DFT results

| compound | space group | case | theory | remark | result |
|---|---|---|---|---|---|
| low-density amorphous InGaZnO4 (4.75 g/cm³) | - | Zn atom (bonded to 4 O at 1.87 to 2.42 Å), defect-free, quenched sample 7 | LAK on r2SCAN geometries | such values missed their lab check; a learned potential made the glass | ⁶⁷Zn quadrupolar coupling constant C_Q 48.5 MHz |
| gaseous BH2(NEt2) | - | - | PBE0-D3(BJ) | - | dipole moment μ 2.06 D; HOMO energy level -7.33 eV; calculated E_LUMO − E_HOMO 7.13 eV; ZPE correction to the electronic energy 425.1 kJ/mol; standard entropy S° at 298 K 354 J/(mol K); ω of the strongest IR band (harmonic) 2640 cm⁻¹ |
| the reaction CH3C(C)(CH2)NH2* → CH3C(CH2)NH2* + C* on Co(0001) | - | - | harmonic transition-state theory on r2SCAN+rVV10//rev-vdW-DF2 | the same calculation in rev-vdW-DF2 missed its lab check on barriers | log10 of the forward rate constant in s⁻¹ at 200 °C 5.2; log10 of the forward rate constant in s⁻¹ at 300 °C 6.5; log10 of the forward rate constant in s⁻¹ at 400 °C 7.4; log₁₀(k_−1/s⁻¹), reverse step, per site with θ = 1 for each reacting adsorbate, T = 300 °C 8.0 |
| atomic H adsorbed on Mo(110) precovered with 1.1 PhEt per nm² | - | 1.75 nm² cell, PhEt: ethylbenzene | r2SCAN+rVV10//rev-vdW-DF2 | the same calculation in rev-vdW-DF2 missed its lab check on clean surfaces; the clean surface's cell may differ in width | E_ads − E_ads(clean surface), positive if weaker 0.01 eV |
| Sn(NEtMe)4 adsorbed on bare Cu(111) | - | coverage 0.67 per nm², intact | r2SCAN+rVV10 | this method missed its lab check; partly dissociated, with a bond stretched by over 18%; at best metastable, as a reacted form is lower in r2SCAN+rVV10 | adsorption energy E_ads (negative = exothermic) -2.26 eV |
| amorphous Al2O3 with 7.2 OH/nm² | - | MoO2Cl2 adsorbed on a full inhibitor layer of acetylacetone (enol) (bound by Hacac + OH* → C5H7O2* + H2O; 3.6 per nm²), less one molecule per cell,, 1.11 nm² cell | rev-vdW-DF2//r2SCAN+rVV10 | not checked against measurements; it binds more strongly between the inhibitors; one patch of a glass that a learned potential made; the slab has a lower form | molecular ΔE_ads (negative for binding) -0.30 eV |
| P42/mnm phase of SnO2 containing 1.1×10²¹ zirconium atoms per cm³ in place of 4.17% of its tin atoms | - | periodic array of neutral dopants, at the undoped r2SCAN lattice, no spin-orbit coupling | HSE06 on r2SCAN geometries | not checked against measurements | mean energy Ed − Ev of the Zr-derived d level within the conduction band 5.79 eV; E_bottom(Zr d level in CB) − EV 5.72 eV; upper edge of the zirconium d resonance in the conduction band with respect to the valence-band maximum 5.95 eV; occupied fraction of the conduction-band zirconium d level 0.0 %; weight on the Zr site of the Zr d level in the CB 51 % |
| the gas-phase reaction CoCp(CO)(NH3) → CoCp(CO) + NH3 | - | - | a collision-limit estimate on PBE0-D3(BJ) | not checked against measurements; a ground state's spin is unsure | maximum possible log10 k∞ at 200 °C, k∞ in s⁻¹ 10.8; maximum possible log10 k∞ at 300 °C, k∞ in s⁻¹ 11.7; maximum possible log10 k∞ at 400 °C, k∞ in s⁻¹ 12.4 |
| reaction SiCH3* + H* → CH4* + Si* on Co/Si-terminated CoSi(100) | - | - | RPBE//rev-vdW-DF2 | not checked against measurements | reaction energy E_rxn, non-interacting separate adsorbates -0.02 eV |
| gas-phase reaction GeH3F → GeH3 + F | - | - | ωB97M-V//PBE0-D3(BJ) | - | enthalpy of bond dissociation at 298 K 518.7 kJ/mol; ΔG_rxn at 298 K and 1 bar 478 kJ/mol; ΔG_rxn at 500 K and 1 bar 450 kJ/mol; ΔG_rxn at 700 K and 1 bar 422 kJ/mol |
| IrSn2 | #225 | r2SCAN structure | r2SCAN + Boltzmann transport with a constant mean free path | this method missed its lab check | Hall carrier concentration nH at 295 K (from the magnitude of the mean RH) 2.15 ×10²² cm⁻³; Hall mobility μH at 295 K per nanometer of mean free path 2.41 cm² V⁻¹ s⁻¹ |
| Lu3Ru2Ge3 | #63 | r2SCAN structure, axes a < b < c | DFT (PBEsol) | - | specific Sharvin conductance, (111) plane 0.288 ×10¹⁵ S/m² |
| an extra N atom in amorphous TaN | - | mean over cells, no tunneling | PBEsol + harmonic transition-state theory on rescaled r2SCAN geometries and vibrations | not checked against measurements; the glass itself settled at a site, which makes this unsure; a most stable site has a host atom moved to another place, and a lower one may have been missed; exchange with the host's own atoms wasn't searched, and may be easier; for H in metallic glasses such barriers are mostly above the measured ones; a learned potential made the glass; may be off by several orders of magnitude | log10 diffusivity (m²/s, 25 °C) -61.0; log10 diffusivity (m²/s, 100 °C) -50.0; log10 diffusivity (m²/s, 400 °C) -30.6 |
| aqueous Si-N bond scission in Si(NHSiH3)2F-NHSiH3 (a cluster representing silicon nitride) by HF in the presence of H3O⁺ | - | 3 further explicit waters, etchant at 1 mol/L, its parts already together, an alternative to the lowest path found, associative path | r2SCAN-D4/SMD//B3LYP-D4 | this method missed its lab check; ωB97M-V's Si-N barriers are far below those from measured etch rates | largest free energy barrier at 25 °C measured from the reactants or any preceding minimum 40.0 kJ/mol |
| IrAl | #221 | fluorine-for-iridium substitution (FIr) | RPBE + defect scattering theory | not checked against measurements; may not be converged with the cell's size; spin-orbit coupling would change it | dρ_0/dc (c → 0) 21.0 μΩ cm per at.% |
| Sb substitution for Si at the (111) TB in MnP-type NiSi | - | substituting on the most open Si site, one solute atom per 1.14 nm² | r2SCAN meta-GGA | not checked against measurements | segregation energy relative to a substitutional site in bulk NiSi (negative = favorable segregation) -0.40 eV |
| the reaction CH3C(C)C(C)CH* → CH2C(C)C(C)CH* + H* on Ru(10-11) | - | - | r2SCAN+rVV10//rev-vdW-DF2 | not checked against measurements | reaction energy E_rxn, non-interacting separate adsorbates -0.32 eV |
| Al adatom on Al-terminated Cmmm Al2Ti(001) | - | ideal cut, lowest-energy termination, with the a axis shorter than b | r2SCAN meta-GGA | not checked against measurements; this ideal face wouldn't be stable in equilibrium | E_f,eff (300 °C, stoichiometric bulk reference) -0.05 eV |
| interstitial H atom in the vicinity of the a-HfO2/a-Al2O3 interface | - | 2.3 Å into the amorphous HfO2 from interface 2, bonded to 1 O at charge +1, bonded to 2 Hf at charge -1, Fermi level at the VBM of amorphous HfO2, against H2 molecules | HSE06 hybrid DFT | one site in one model; its depth differs with its charge; not checked against measurements | ΔHf (q = -1) 4.07 eV |
| amorphous mixed oxide of indium, gallium and zinc in the atomic proportions 2:1:3 | - | O atom (bonded to 1 In, 1 Ga and 2 Zn at 1.84 to 2.19 Å) (the lower in coupling of 2 such), defect-free, quenched sample 2 | LAK on r2SCAN geometries | such values missed their lab check; a learned potential made the glass | nuclear quadrupole coupling constant C_Q of ¹⁷O -1.36 MHz |
| α-cristobalite SiO2(101) with 4.9 single silanols per nm² | - | reaction O-SiH2(NEt2)* + H2O → O-SiH2(OH)* + HNEt2 (co-reactant's ligand exchange; following O-H* + SiH2(NEt2)2 → O-SiH2(NEt2)* + HNEt2; the grafted Si is bonded to one O of the surface), 1.63 nm² cell | HSE06-D3(BJ)//r2SCAN+rVV10 | r2SCAN+rVV10 missed its lab check on barriers; the saddle covers only part of the step | Ea (relative to the adsorbed state) 0.64 eV; ΔETS with reactants at infinite separation as reference -0.06 eV; reverse barrier from the adsorbed products 1.05 eV; maximum uphill energy along the full pathway through desorption, from any state to any later one 0.90 eV |
| rutile SnO2 | - | aluminum-vacancy pair (AlSn–VO), in its lowest form at each charge | HSEsol | the supercell may bias an open shell's anisotropy; not checked against measurements | formation energy shift per percent of tensile biaxial (001) strain, q = +2, at EF = EV 93 meV/%; rate of change of the formation energy with uniaxial-stress tensile strain along [100], q = +2, Fermi energy at the valence band edge, lowest value over orientations 18 meV/%; formation energy change per unit tensile strain under [100] uniaxial stress, highest value over orientations, q = +2, EF at the valence band maximum 18 meV/% |
| cubic SrTiO3 | - | germanium-for-strontium substitution (GeSr) | HSE06 hybrid DFT | a further charge may be stable | highest stable charge state 2 e; minimum stable charge state 0.00 e |
| Ge(OH)3-SnH3 + CH3C(O)OOH reaction in water (Ge-Sn bond oxidation, cluster model of GeSn) | - | 3 further explicit waters, etchant at 1 mol/L, multistep oxidation | PBE0-D3(BJ)/SMD//B3LYP-D4 | this method missed its lab check; B3LYP-D4 and ωB97M-V disagree, so the saddle may be misplaced | largest free energy barrier at 25 °C measured from the reactants or any preceding minimum 97.6 kJ/mol; per-bond log10 TST rate (rate in s⁻¹) for 1 M etchant at T = 25 °C -4.3 |